First-principles data

BeCdGe2As4 (space group I-4) was studied in r²SCAN, where its bulk elastic modulus equals 69 GPa. KNaCdTe2 (space group I-4m2) was studied in LDA, where its formation energy per atom equals -0.7 eV atom⁻¹. NbMo3 (space group P4/mmm) was studied in LDA, where its c13 equals 159.3 GPa, its c33 equals 477.5 GPa, its c44 equals 92.64 GPa, its νH equals 0.311, its polycrystalline longitudinal elastic wave velocity vl equals 6.401 km/s and its transverse acoustic velocity vT in polycrystalline form equals 3.353 km/s. Tl2SiSe3 (space group P-1) (-0.8% biaxial strain in the (001) plane) was studied in SevenNet-0 (machine-learned potential), where its lowest zone-center optical phonon frequency (negative if imaginary) equals 17.91 cm-1.